Formula; Space group; Functional; Neptunium site moment [Bohr magnetons]
RbNpSn2Br8; P2/m, #10; r2SCAN+rVV10; 3.75